| Crystal | Symmetry | Case | Functional | Remark | Result |
|---|---|---|---|---|---|
| sphalerite ZnSe | - | V_Zn, net spin 0 μB at charge 0 and 1 μB at charge -1, in a metastable form at charge -1 | DD-r2SCAN | from an extrapolated curve; such values missed their lab check | E_rel (q = 0, from the q = -1 geometry) 0.82 eV |
| monoclinic InGaZnO4 | P2/m, No. 10 | Li_Zn–Li_Zn center, with its cations ordered, net spin 0 μB at charge 0 and 1 μB at charge -1, in a metastable form at charge -1 | DD-r2SCAN | from an extrapolated curve; such values missed their lab check | E_rel (q = 0, from the q = -1 geometry) 2.27 eV; E_rel (q = -1, from the q = 0 geometry) 4.78 eV |